Simulation summary

Q: What does DFT-PBEsol give for SnSi$_4$Ge$_5$ (Cm, No. 8) ([001] axis strained uniaxially by +1.6%)?
A: The lattice constant a is 13.28 angstrom, the unit-cell edge length b is 3.994 angstrom, the unit-cell parameter c is 9.957 angstrom, the density is 4.309 g/cm³, the mean nearest-neighbor separation is 2.430 angstrom and the min. Ge–1NN distance is 2.396 angstrom.

Q: What does vdW-DF-cx give for PbCdSe$_2$ (P3m1, No. 156) (remark: doubtful)?
A: The harmonic average of the effective mass of holes over crystal directions is 0.603 mₑ.

Task: estimate the DFT-r2SCAN result for CeOS (F-43m, No. 216).
Answer: theoretical E$_g$ (direct) 1.380 eV

Task: estimate the PET-OMat-S (machine-learned potential) result for In$_2$AlAs$_3$ (I-4m2, No. 119).
Answer: E$_{form}$ -0.30 eV/atom

Task: estimate the DFT (LDA) result for Ga$_7$P$_6$As (R3m, No. 160).
Answer: shear sound speed (polycrystalline) 3.517 km s⁻¹ and Debye temperature Θ$_D$ from the average sound velocity 427.4 K

Q: What does PBE+U give for Ni2Sn3O8 (C2)?
A: The atomic volume is 12.5 A^3/atom.

Task: estimate the DFT-PBEsol result for RuNiAl4 (R-3m) (remark: without LO-TO splitting).
Answer: top zone-centre optical mode 320 cm^-1

Experimentally, unstrained SiC (3C, F-43m) has a density of 3.211 g/cm³.
Q: What does DFT-PBE give for β-carborundum ((001) in-plane biaxial strain of +3%)?
A: The density is 3.038 g/cm³, the mean nearest-neighbor separation is 1.925 angstrom, the min. Si–1NN distance is 1.925 angstrom, the d$_{max}$ from Si to its first coordination shell is 1.925 angstrom and the out-of-plane strain normal to (001) is -2.085 %.